First-principles data

surface reaction CH3CH2NHCH3_ads → CH3CHNHCH3_ads + H_ads on single-crystal Ru(0001) by harmonic transition-state theory on r²SCAN+rVV10//rev-vdW-DF2 (remark: the same calculation in rev-vdW-DF2 missed its lab check on barriers) → base-10 logarithm of the forward reaction rate constant in s⁻¹ at 200 °C 8.1, base-10 logarithm of the forward reaction rate constant in s⁻¹ at 300 °C 8.9, base-10 logarithm of the forward reaction rate constant in s⁻¹ at 400 °C 9.5, log10 of the reverse rate constant in s⁻¹ at 300 °C, per site at unit coverages 4.5, reactive sticking coefficient at 300 °C (log10) 0.0
surface reaction CH3CHCH2_ads → CH2CHCH2_ads + H_ads on single-crystal Mo(321) by harmonic transition-state theory on optB88-vdW//rev-vdW-DF2 (remark: the same calculation in rev-vdW-DF2 missed its lab check on barriers) → base-10 logarithm of the forward reaction rate constant in s⁻¹ at 200 °C 10.0, base-10 logarithm of the forward reaction rate constant in s⁻¹ at 300 °C 10.5, base-10 logarithm of the forward reaction rate constant in s⁻¹ at 400 °C 10.9, log10 of the reverse rate constant in s⁻¹ at 300 °C, per site at unit coverages 2.5, reactive sticking coefficient at 300 °C (log10) 0.0
reaction IrO(chd)* → Ir(chd)* + O* on Ir(211), chd: 1,3-cyclohexadiene by harmonic transition-state theory on RPBE//rev-vdW-DF2 (remark: the saddle has no imaginary mode on a rigid slab) → base-10 logarithm of the forward reaction rate constant in s⁻¹ at 200 °C 8.7, base-10 logarithm of the forward reaction rate constant in s⁻¹ at 300 °C 9.4, base-10 logarithm of the forward reaction rate constant in s⁻¹ at 400 °C 9.9, log10 of the reverse rate constant in s⁻¹ at 300 °C, per site at unit coverages 0.1
dissociation of adsorbed Si2H6 into adsorbed SiH3SiH2 and H on Cl-precovered Rh(111) (6.0 Cl atoms per nm²), 1.01 nm² cell by harmonic transition-state theory on r²SCAN+rVV10//rev-vdW-DF2 (remark: the same calculation in rev-vdW-DF2 missed its lab check on clean surfaces' barriers; it may split as it lands; the saddle has no imaginary mode on a rigid slab; the saddle is mainly another motion than the bond's breaking; the slab's lower magnetic state isn't used) → base-10 logarithm of the forward reaction rate constant in s⁻¹ at 200 °C 11.7, base-10 logarithm of the forward reaction rate constant in s⁻¹ at 300 °C 11.7, base-10 logarithm of the forward reaction rate constant in s⁻¹ at 400 °C 11.7
surface reaction Si2H6_ads + Cl_ads → SiH3SiH2_ads + HCl_ads on Si-terminated tetragonal MoSi2(112) by harmonic transition-state theory on RPBE//rev-vdW-DF2 → log₁₀(k1/s⁻¹), forward step, per site with θ = 1 for each adsorbed reactant, T = 200 °C -4.3, log₁₀(k1/s⁻¹), forward step, per site with θ = 1 for each adsorbed reactant, T = 300 °C -1.5, log₁₀(k1/s⁻¹), forward step, per site with θ = 1 for each adsorbed reactant, T = 400 °C 0.6, log10 of the reverse rate constant in s⁻¹ at 300 °C, per site at unit coverages 3.0